Relaxed structures from a DFT study of the aqueous cleavage of the Ge-Si bond of Ge(SiH3)(OH)F-SiH3 (a cluster model of SiGe) by OH⁻; 3 further explicit waters

They can include metastable forms and fragments. Learned potentials proposed many of the starting structures.

The reactants' complex (1 F, 1 Ge, 14 H, 5 O and 2 Si atoms, charge -1, singlet), relaxed in B3LYP-D4 in a continuum of water:
23
pbc="F F F"
O 0.834 -0.283 0.428
Ge -0.087 0.541 -0.81
F -1.802 -0.17 -0.669
Si 0.537 -0.149 -3.035
Si -0.529 2.849 -0.27
O -2.397 -0.768 2.024
O -0.19 -2.683 1.137
O 0.041 0.323 2.858
O 2.959 -1.562 -0.508
H 0.399 0.14 1.93
H -0.45 0.365 -4.02
H 1.881 0.388 -3.366
H 0.565 -1.633 -3.093
H -1.136 2.921 1.084
H 0.743 3.616 -0.281
H -1.463 3.439 -1.263
H -2.315 -0.564 1.072
H -1.024 -2.383 1.538
H 0.219 -1.828 0.831
H -1.6 -0.339 2.415
H 0.04 1.287 2.945
H 2.152 -1.083 -0.151
H 2.623 -2.423 -0.797

An intermediate (1 F, 1 Ge, 14 H, 5 O and 2 Si atoms, charge -1, singlet), relaxed in B3LYP-D4 in a continuum of water:
23
pbc="F F F"
O -0.285 0.459 1.334
Ge -0.028 0.436 -0.489
F -2.23 -0.225 -0.657
Si 0.161 -1.762 -1.396
Si -1.059 2.304 -1.56
O 1.809 0.887 -0.39
O 3.412 -0.933 0.78
O 1.222 -1.6 2.43
O -3.106 0.116 1.699
H -1.234 0.382 1.57
H 1.58 -2.17 -1.59
H -0.514 -1.815 -2.718
H -0.483 -2.736 -0.48
H -0.09 3.409 -1.802
H -2.154 2.826 -0.703
H -1.617 1.888 -2.872
H 1.956 1.783 -0.049
H 3.589 -1.599 0.1
H 2.858 -0.243 0.322
H 0.631 -0.884 2.1
H 2.038 -1.473 1.9
H -3.561 0.97 1.744
H -2.894 -0.02 0.726

An intermediate (1 F, 1 Ge, 14 H, 5 O and 2 Si atoms, charge -1, singlet), relaxed in B3LYP-D4 in a continuum of water:
23
pbc="F F F"
O -0.034 2.643 0.497
Ge -1.058 1.287 1.036
F -1.981 2.122 2.326
Si -2.536 0.286 -0.56
Si -0.45 -2.735 0.53
O 0.658 1.955 -2.04
O 1.836 -0.389 -1.307
O 2.614 0.369 1.229
O -0.025 0.177 1.991
H 0.265 2.493 -0.439
H -1.71 -0.454 -1.536
H -3.461 -0.604 0.174
H -3.275 1.39 -1.219
H -1.748 -3.368 0.044
H 0.225 -4.012 1.02
H 0.241 -2.685 -0.838
H 1.091 1.084 -1.838
H 1.207 -1.119 -1.153
H 2.173 -0.161 -0.406
H 1.699 0.322 1.602
H 3.115 -0.309 1.707
H 1.341 2.483 -2.477
H -0.187 -0.774 1.657
